We ran r²SCAN on the (10-10) surface of YCu2 (P6/mmm) and found that its electron work function is 3.92 eV.
When W3Tc (211) (Fm-3m) is calculated with r²SCAN, the electron work function is 4.35 eV.